Relaxed structures from a DFT study of Be on In's site at the In core of the Lomer edge dislocation in InP (F-43m)

They can include metastable forms and reference structures, such as a clean host or a free molecule. Learned potentials proposed many of the starting structures, and made any amorphous part.

The defect in the dipole's cell (BeIn279P280, charge +1), relaxed in r2SCAN:
560
Lattice="20.6708 -20.9767 -2.0937 20.6722 20.9767 2.0832 0 0 16.707" pbc="T T T"
P 11.022 -5.396 -0.261
In 9.126 -1.608 -0.083
In 12.916 -1.607 -0.084
In 20.702 -18.76 -0.004
P 22.864 -17.258 -0.005
P 18.729 -17.205 -0.005
In 21.261 -12.773 -0.005
In 25.398 -12.805 -0.006
In 17.203 -12.641 -0.003
In 13.13 -12.445 -0.005
P 23.349 -11.265 -0.006
P 27.555 -11.348 -0.007
P 19.282 -11.201 -0.004
P 11.022 -11.094 -0.004
P 15.228 -11.091 -0.005
In 9.015 -6.868 -0.048
In 13.03 -6.868 -0.049
In 17.179 -6.83 -0.007
In 21.198 -6.741 -0.007
In 25.356 -6.735 -0.007
In 29.582 -6.649 -0.007
In 33.805 -6.649 -0.008
P 6.949 -5.433 -0.015
P 15.095 -5.433 -0.016
P 19.117 -5.226 -0.007
P 23.232 -5.224 -0.006
P 27.413 -5.174 -0.007
P 35.974 -5.174 -0.008
P 31.694 -5.059 -0.008
In 1.554 -0.772 -0.001
In 5.659 -0.844 0
In 16.385 -0.844 -0.003
In 20.49 -0.771 -0.006
In 24.689 -0.734 -0.006
In 38.698 -0.734 -0.01
In 28.97 -0.644 -0.007
In 34.418 -0.644 -0.009
P 8.944 -8.28 2.049
P 13.1 -8.28 2.048
In 11.022 -4.258 1.971
P 20.227 -20.204 2.085
In 23.123 -15.782 2.084
In 18.999 -15.738 2.085
P 25.288 -14.322 2.078
P 21.111 -14.249 2.083
P 17.115 -14.074 2.086
In 19.291 -9.753 2.082
In 23.363 -9.762 2.082
In 27.548 -9.796 2.082
In 11.022 -9.682 2.077
In 15.193 -9.666 2.068
P 25.45 -8.256 2.081
P 17.265 -8.25 2.08
P 21.311 -8.22 2.082
P 29.621 -8.205 2.081
In 7.038 -4.049 2.088
In 15.005 -4.049 2.086
In 18.904 -3.773 2.086
In 23.018 -3.741 2.083
In 27.264 -3.661 2.082
In 36.124 -3.661 2.08
In 31.694 -3.508 2.081
P 5.261 -2.283 2.093
P 16.783 -2.283 2.09
P 20.879 -2.22 2.086
P 25.046 -2.205 2.083
P 38.341 -2.205 2.079
P 29.364 -2.113 2.082
P 34.023 -2.113 2.08
In 8.536 1.991 2.109
In 13.509 1.991 2.107
In 4.217 2.188 2.099
In 17.828 2.188 2.095
In 22.014 2.217 2.085
In 26.105 2.254 2.083
In 37.283 2.254 2.079
In 29.919 2.763 2.081
In 33.47 2.764 2.081
P 11.022 3.211 2.089
P 6.485 3.589 2.076
P 15.56 3.589 2.074
P 19.852 3.718 2.084
P 23.987 3.771 2.083
P 27.811 4.075 2.081
P 35.578 4.076 2.08
P 31.694 4.477 2.081
In 8.946 8.015 2.088
In 13.099 8.015 2.087
In 17.318 8.171 2.085
In 21.456 8.203 2.083
In 25.514 8.335 2.083
In 29.586 8.531 2.08
P 11.023 9.609 2.087
P 15.162 9.628 2.085
P 19.368 9.711 2.084
P 23.435 9.775 2.082
P 27.489 9.885 2.081
In 25.537 14.146 2.079
In 17.361 14.242 2.085
In 21.519 14.236 2.082
P 19.484 15.753 2.083
P 23.6 15.75 2.08
P 9.117 -2.638 2.16
P 12.926 -2.638 2.159
In 20.697 -18.758 4.174
P 22.858 -17.258 4.172
P 18.725 -17.203 4.174
In 21.258 -12.772 4.171
In 25.4 -12.811 4.169
In 17.194 -12.63 4.168
In 13.13 -12.438 4.17
P 23.35 -11.268 4.169
P 27.554 -11.35 4.17
P 19.279 -11.198 4.171
P 11.022 -11.082 4.168
P 15.22 -11.073 4.161
In 8.96 -6.928 4.17
In 13.084 -6.927 4.169
In 17.193 -6.837 4.171
In 21.205 -6.745 4.171
In 25.359 -6.736 4.17
In 33.804 -6.65 4.169
In 29.583 -6.65 4.169
P 11.022 -5.527 4.154
P 6.938 -5.443 4.182
P 15.106 -5.442 4.18
P 19.127 -5.231 4.174
P 23.238 -5.226 4.171
P 27.416 -5.174 4.17
P 35.972 -5.175 4.168
P 31.694 -5.059 4.169
In 9.657 -1.192 4.225
In 12.387 -1.192 4.224
In 5.707 -0.851 4.187
In 16.337 -0.851 4.185
In 1.558 -0.766 4.18
In 20.486 -0.765 4.175
In 24.691 -0.733 4.172
In 38.697 -0.733 4.168
In 28.971 -0.643 4.17
In 34.417 -0.643 4.168
P 7.923 0.615 4.186
P 14.121 0.616 4.184
P 3.749 0.738 4.178
P 18.295 0.739 4.174
P 22.489 0.772 4.173
P 26.702 0.832 4.171
P 36.686 0.833 4.168
P 30.578 1.381 4.17
P 32.811 1.383 4.17
In 11.022 4.813 4.186
In 6.662 5.094 4.171
In 15.383 5.093 4.168
In 19.594 5.194 4.173
In 23.717 5.238 4.173
In 27.699 5.51 4.17
In 35.69 5.511 4.168
In 31.694 5.831 4.169
P 8.921 6.443 4.174
P 13.123 6.442 4.173
P 17.428 6.654 4.169
P 21.606 6.727 4.171
P 25.601 6.902 4.172
P 29.589 7.141 4.17
P 33.799 7.141 4.169
In 11.023 11.173 4.176
In 15.168 11.18 4.174
In 19.354 11.215 4.172
In 23.426 11.223 4.169
In 27.523 11.31 4.153
P 17.266 12.72 4.173
P 25.451 12.726 4.166
P 13.095 12.771 4.174
P 21.405 12.756 4.17
In 19.698 17.236 4.173
In 23.813 17.204 4.173
P 21.837 18.756 4.174
P 27.496 9.903 6.247
P 20.228 -20.207 6.26
In 23.12 -15.782 6.261
In 18.992 -15.73 6.261
P 25.283 -14.318 6.261
P 21.108 -14.247 6.26
P 17.109 -14.062 6.262
In 19.295 -9.753 6.26
In 23.366 -9.764 6.258
In 27.549 -9.797 6.258
In 11.022 -9.69 6.263
In 15.211 -9.687 6.263
P 8.928 -8.313 6.268
P 13.116 -8.312 6.267
P 17.27 -8.252 6.261
P 25.452 -8.257 6.258
P 21.317 -8.223 6.26
P 29.622 -8.206 6.257
In 11.022 -4.136 6.272
In 7.054 -4.021 6.268
In 14.99 -4.021 6.266
In 18.907 -3.769 6.263
In 23.022 -3.74 6.26
In 27.265 -3.661 6.258
In 36.122 -3.661 6.257
In 31.694 -3.508 6.257
P 9.069 -2.588 6.268
P 12.975 -2.588 6.268
P 5.249 -2.284 6.269
P 16.795 -2.283 6.267
P 20.885 -2.221 6.261
P 25.049 -2.206 6.259
P 38.338 -2.206 6.256
P 29.366 -2.114 6.258
P 34.022 -2.114 6.256
In 8.505 2.013 6.279
In 13.539 2.013 6.277
In 4.208 2.183 6.269
In 17.837 2.183 6.265
In 22.018 2.219 6.262
In 26.107 2.255 6.26
In 37.281 2.256 6.257
In 29.919 2.765 6.259
In 33.47 2.766 6.259
P 11.022 3.206 6.266
P 6.46 3.608 6.265
P 15.585 3.608 6.263
P 19.857 3.719 6.261
P 23.991 3.773 6.262
P 27.812 4.077 6.26
P 35.577 4.078 6.258
P 31.694 4.479 6.259
In 8.944 8.011 6.265
In 13.101 8.011 6.264
In 17.317 8.166 6.26
In 21.458 8.205 6.259
In 25.522 8.346 6.254
In 29.587 8.538 6.254
P 11.023 9.606 6.263
P 15.162 9.626 6.261
P 19.367 9.708 6.259
P 23.437 9.778 6.257
In 25.524 14.139 6.257
In 17.358 14.24 6.261
In 21.511 14.232 6.26
P 23.589 15.746 6.261
P 19.478 15.751 6.261
In 20.699 -18.759 8.347
P 22.86 -17.259 8.348
P 18.726 -17.204 8.347
In 21.258 -12.771 8.349
In 25.397 -12.806 8.349
P 23.347 -11.265 8.349
P 27.553 -11.348 8.347
P 19.279 -11.198 8.35
In 21.206 -6.745 8.349
In 25.36 -6.736 8.347
In 33.804 -6.65 8.345
In 29.584 -6.65 8.346
P 15.11 -5.438 8.35
P 19.129 -5.231 8.35
P 23.239 -5.226 8.348
P 27.416 -5.175 8.346
P 35.971 -5.175 8.345
P 31.694 -5.059 8.345
In 20.482 -0.766 8.349
In 24.691 -0.734 8.348
In 38.697 -0.733 8.344
In 28.97 -0.644 8.347
In 34.418 -0.644 8.345
P 18.293 0.735 8.35
P 22.488 0.77 8.348
P 26.702 0.831 8.348
P 36.686 0.832 8.344
P 30.578 1.38 8.346
P 32.811 1.381 8.346
In 23.724 5.246 8.349
In 27.701 5.516 8.346
In 35.688 5.517 8.345
In 31.694 5.837 8.346
P 21.608 6.73 8.348
P 25.607 6.914 8.347
P 29.59 7.149 8.346
P 33.798 7.149 8.345
In 15.167 11.179 8.35
In 19.35 11.212 8.348
In 23.421 11.223 8.347
In 27.505 11.289 8.348
P 17.264 12.719 8.35
P 25.446 12.724 8.347
P 21.4 12.754 8.348
In 19.695 17.236 8.35
P 21.831 18.756 8.349
In 17.194 -12.629 8.355
In 13.13 -12.438 8.353
P 11.022 -11.085 8.356
P 15.22 -11.072 8.364
In 8.964 -6.91 8.361
In 13.081 -6.909 8.36
In 17.19 -6.833 8.351
P 11.022 -5.509 8.393
P 6.934 -5.438 8.351
In 9.655 -1.24 8.361
In 12.389 -1.24 8.361
In 1.562 -0.766 8.354
In 5.721 -0.847 8.355
In 16.324 -0.846 8.353
P 7.941 0.604 8.355
P 14.104 0.605 8.354
P 3.752 0.735 8.354
In 11.022 4.806 8.356
In 6.657 5.099 8.358
In 15.388 5.099 8.356
In 19.596 5.194 8.35
P 8.921 6.441 8.354
P 13.124 6.441 8.353
P 17.433 6.658 8.352
In 11.023 11.172 8.351
P 13.095 12.771 8.351
In 23.809 17.207 8.35
P 20.229 -20.206 10.436
In 23.122 -15.781 10.435
In 18.999 -15.738 10.435
P 25.285 -14.318 10.438
P 21.11 -14.248 10.437
P 17.116 -14.075 10.436
In 19.29 -9.753 10.439
In 23.363 -9.76 10.437
In 27.548 -9.795 10.435
In 11.022 -9.678 10.443
P 17.266 -8.25 10.44
P 25.45 -8.256 10.436
P 21.311 -8.22 10.439
P 29.621 -8.205 10.435
In 7.061 -4.021 10.439
In 14.983 -4.021 10.438
In 18.904 -3.768 10.436
In 23.02 -3.74 10.436
In 27.265 -3.661 10.435
In 36.123 -3.661 10.433
In 31.694 -3.507 10.434
P 9.076 -2.592 10.442
P 12.969 -2.592 10.442
P 5.252 -2.285 10.438
P 16.792 -2.284 10.435
P 20.884 -2.222 10.436
P 25.048 -2.206 10.436
P 38.339 -2.206 10.432
P 29.365 -2.114 10.435
P 34.022 -2.114 10.433
In 8.513 1.992 10.444
In 13.532 1.991 10.443
In 4.21 2.182 10.44
In 17.835 2.182 10.436
In 22.017 2.217 10.435
In 26.107 2.255 10.435
In 37.282 2.255 10.431
In 29.919 2.764 10.433
In 33.47 2.765 10.433
P 11.022 3.2 10.442
P 6.469 3.597 10.447
P 15.576 3.597 10.445
P 19.856 3.717 10.438
P 23.99 3.772 10.434
P 27.812 4.077 10.433
P 35.577 4.078 10.431
P 31.694 4.479 10.432
In 8.944 8.014 10.439
In 13.101 8.014 10.438
In 17.319 8.171 10.439
In 21.459 8.206 10.437
In 25.522 8.347 10.44
In 29.586 8.538 10.437
P 11.023 9.608 10.44
P 15.163 9.629 10.439
P 19.369 9.711 10.439
P 23.438 9.779 10.437
P 27.496 9.904 10.449
In 25.527 14.144 10.436
In 17.357 14.24 10.438
In 21.511 14.232 10.437
P 23.587 15.745 10.437
P 19.477 15.75 10.438
In 15.191 -9.661 10.455
P 8.946 -8.277 10.474
P 13.098 -8.276 10.472
In 11.022 -4.156 10.544
In 20.701 -18.759 12.523
P 22.863 -17.257 12.524
P 18.729 -17.205 12.525
In 21.261 -12.772 12.526
In 25.399 -12.805 12.524
In 17.204 -12.641 12.524
In 13.13 -12.444 12.526
P 23.349 -11.265 12.525
P 27.555 -11.347 12.524
P 19.282 -11.2 12.527
P 11.022 -11.093 12.525
P 15.228 -11.092 12.524
In 17.183 -6.834 12.53
In 21.198 -6.74 12.527
In 25.356 -6.734 12.524
In 29.582 -6.649 12.523
In 33.805 -6.649 12.523
P 6.945 -5.446 12.52
P 15.099 -5.446 12.518
P 19.118 -5.227 12.527
P 23.233 -5.224 12.525
P 27.414 -5.174 12.523
P 35.974 -5.174 12.522
P 31.694 -5.059 12.522
In 9.659 -1.245 12.525
In 12.385 -1.245 12.525
In 1.562 -0.767 12.527
In 5.714 -0.848 12.518
In 16.331 -0.848 12.516
In 20.483 -0.766 12.523
In 24.689 -0.734 12.524
In 38.698 -0.733 12.52
In 28.97 -0.644 12.523
In 34.418 -0.644 12.521
P 7.939 0.585 12.536
P 14.105 0.585 12.535
P 3.751 0.736 12.529
P 18.293 0.736 12.525
P 22.487 0.77 12.524
P 26.701 0.831 12.524
P 36.687 0.832 12.52
P 30.578 1.381 12.521
P 32.811 1.382 12.521
In 11.022 4.816 12.516
In 6.659 5.1 12.529
In 15.386 5.101 12.527
In 19.594 5.195 12.524
In 23.717 5.238 12.523
In 27.699 5.51 12.522
In 35.69 5.511 12.521
In 31.694 5.831 12.521
P 8.921 6.446 12.528
P 13.124 6.445 12.527
P 17.431 6.659 12.528
P 21.606 6.729 12.525
P 25.601 6.901 12.522
P 29.589 7.14 12.522
P 33.799 7.14 12.521
In 11.023 11.174 12.527
In 15.168 11.181 12.527
In 19.354 11.216 12.527
In 23.426 11.224 12.526
In 27.526 11.315 12.54
P 17.266 12.721 12.528
P 25.45 12.726 12.526
P 13.095 12.772 12.528
P 21.405 12.757 12.528
In 19.697 17.237 12.525
In 23.813 17.208 12.523
P 21.833 18.755 12.524
In 9.03 -6.852 12.563
In 13.014 -6.852 12.562
P 11.022 -5.366 12.768
P 9.348 -2.855 14.52
P 12.696 -2.855 14.52
P 20.229 -20.204 14.613
In 23.124 -15.783 14.613
In 19 -15.738 14.614
P 25.286 -14.318 14.613
P 21.112 -14.249 14.614
P 17.116 -14.074 14.614
In 19.294 -9.754 14.615
In 23.364 -9.761 14.613
In 27.549 -9.795 14.612
In 11.022 -9.69 14.614
In 15.211 -9.69 14.612
P 8.924 -8.322 14.608
P 13.12 -8.322 14.607
P 17.269 -8.254 14.616
P 25.451 -8.255 14.612
P 21.313 -8.22 14.614
P 29.621 -8.204 14.612
Be 11.022 -4.195 14.626
In 7.131 -4.03 14.594
In 14.915 -4.03 14.593
In 18.862 -3.768 14.613
In 23.002 -3.739 14.613
In 27.258 -3.661 14.612
In 36.13 -3.661 14.61
In 31.694 -3.508 14.611
P 5.321 -2.29 14.614
P 16.724 -2.289 14.611
P 20.852 -2.226 14.611
P 25.036 -2.207 14.612
P 38.352 -2.207 14.609
P 29.362 -2.114 14.611
P 34.026 -2.114 14.61
In 8.527 2.009 14.584
In 13.518 2.009 14.582
In 4.216 2.189 14.605
In 17.829 2.189 14.602
In 22.014 2.217 14.611
In 26.105 2.254 14.612
In 37.283 2.254 14.608
In 29.919 2.763 14.61
In 33.47 2.764 14.61
P 11.022 3.216 14.61
P 6.477 3.6 14.622
P 15.568 3.6 14.62
P 19.853 3.719 14.613
P 23.987 3.771 14.613
P 27.811 4.075 14.611
P 35.578 4.076 14.609
P 31.694 4.477 14.61
In 8.946 8.016 14.615
In 13.099 8.016 14.614
In 17.318 8.172 14.615
In 21.456 8.204 14.614
In 25.513 8.335 14.61
In 29.587 8.532 14.611
P 11.023 9.61 14.616
P 15.162 9.629 14.616
P 19.368 9.711 14.615
P 23.435 9.776 14.613
P 27.488 9.884 14.61
In 25.533 14.142 14.616
In 17.361 14.242 14.616
In 21.519 14.236 14.616
P 23.598 15.749 14.614
P 19.483 15.752 14.615
P 7.98 0.596 16.69
P 14.063 0.596 16.688
P 3.737 0.76 16.705
P 18.308 0.76 16.701
P 22.486 0.772 16.701
P 26.7 0.831 16.701
P 36.688 0.831 16.697
P 30.578 1.38 16.699
P 32.811 1.381 16.699
In 11.022 4.816 16.703
In 6.662 5.105 16.706
In 15.383 5.105 16.703
In 19.592 5.194 16.702
In 23.717 5.238 16.702
In 27.698 5.51 16.7
In 35.691 5.511 16.698
In 31.694 5.831 16.699
P 8.923 6.446 16.705
P 13.122 6.446 16.704
P 17.43 6.659 16.704
P 21.605 6.727 16.702
P 25.6 6.902 16.7
P 29.589 7.139 16.699
P 33.799 7.139 16.698
In 11.023 11.174 16.705
In 15.168 11.181 16.704
In 19.353 11.215 16.703
In 23.422 11.222 16.702
In 27.505 11.286 16.698
P 17.266 12.721 16.704
P 25.448 12.723 16.702
P 13.095 12.772 16.705
P 21.403 12.756 16.702
In 19.714 17.238 16.702
In 23.855 17.209 16.7
P 21.865 18.75 16.699
